With DFT (PBE), we obtain for a substitutional antimony impurity at the tellurium site (Sb_Te) in a sheet of WSTe (Sb doping level: 25%) a height difference Δz between the highest and lowest atoms of 3.439 Å, an avg. dopant–NN distance (3 neighbors) of 2.799 Å and a per-atom area change ΔA/A0 of 1.319 %.
Calculations on a neutral tin vacancy (V_Sn) in a sheet of TaSn2S5Se (36-atom supercell) with DFT (PBEsol) yield a height difference Δz between the highest and lowest atoms of 3.344 Å, a mean radial shift ⟨Δr⟩ of the defect's first neighbours (negative if inward) of 0.168 Å and a displacement d_max of the most displaced host atom of 0.515 Å.
Calculations on a neutral hafnium vacancy (V_Hf) in a sheet of hafnium disulfide (HfS2) (36-atom supercell) with DFT-LDA yield a height difference Δz between the highest and lowest atoms of 2.903 Å, a mean radial shift ⟨Δr⟩ of the defect's first neighbours (negative if inward) of -0.014 Å and a displacement d_max of the most displaced host atom of 0.068 Å.
Calculations on a neutral selenium vacancy (V_Se) in a sheet of platinum diselenide (PtSe2) (36-atom supercell) with DFT (PBEsol) yield a height difference Δz between the highest and lowest atoms of 2.625 Å, a mean radial shift ⟨Δr⟩ of the defect's first neighbours (negative if inward) of -0.023 Å and a displacement d_max of the most displaced host atom of 0.077 Å.
Calculations on a neutral Nb vacancy in a sheet of NbS2 (36-atom cell) with DFT (PBE) yield a height difference Δz between the highest and lowest atoms of 3.323 Å, a mean radial shift ⟨Δr⟩ of the defect's first neighbours (negative if inward) of 0.192 Å and a displacement d_max of the most displaced host atom of 0.194 Å.
With rev-vdW-DF2, we obtain for a two-dimensional crystal of rhombohedral graphite (carbon) (2L) (remark: doubtful: differences from other cells or methods may come from unequal k-meshes, smearings or other settings) a height difference Δz between the highest and lowest atoms of 3.341 Å and a mean interlayer distance of 3.341 Å.
Calculations on a neutral silicon vacancy (V_Si) in a sheet of HgSiCSe (36-atom simulation cell, biaxially strained in-plane by +1.5%) with DFT (PBE) yield a height difference Δz between the highest and lowest atoms of 3.922 Å, a mean radial shift ⟨Δr⟩ of the defect's first neighbours (negative if inward) of 0.875 Å and a displacement d_max of the most displaced host atom of 0.875 Å.
Calculations on a substitutional niobium impurity at the molybdenum site (Nb_Mo) in a sheet of molybdenum diselenide (MoSe2) (Nb doping level: 14.3%) with DFT (PBEsol) yield a height difference Δz between the highest and lowest atoms of 3.354 Å, an avg. dopant–NN distance (6 neighbors) of 2.561 Å and a per-atom area change ΔA/A0 of 0.989 %.
With DFT (PBEsol), we obtain for a neutral Te-on-Bi antisite (next to 1 Se and 5 Te) in a sheet of Bi2Sb2SeTe5 (20-atom cell) a height difference Δz between the highest and lowest atoms of 7.405 Å, a mean radial shift ⟨Δr⟩ of the defect's first neighbours (negative if inward) of 0.074 Å and a displacement d_max of the most displaced host atom of 0.543 Å.
With DFT (PBE), we obtain for a neutral Se-on-Ge antisite in a sheet of GeSe2 (36-atom cell) a height difference Δz between the highest and lowest atoms of 3.327 Å, a mean radial shift ⟨Δr⟩ of the defect's first neighbours (negative if inward) of 0.166 Å and a displacement d_max of the most displaced host atom of 0.223 Å.
Calculations on As substituting for Te (next to 3 Sb) in a sheet of BiSbSTe2 (7.14% As) with DFT (PBEsol) yield a height difference Δz between the highest and lowest atoms of 6.990 Å, an avg. dopant–NN distance (3 neighbors) of 2.714 Å and a per-atom area change ΔA/A0 of -1.130 %.
With DFT-LDA, we obtain for a neutral Sb vacancy (next to 3 Se and 3 Te) in a sheet of Sb2Se2Te (35-atom cell) a height difference Δz between the highest and lowest atoms of 6.897 Å, a mean radial shift ⟨Δr⟩ of the defect's first neighbours (negative if inward) of -0.194 Å and a displacement d_max of the most displaced host atom of 0.435 Å.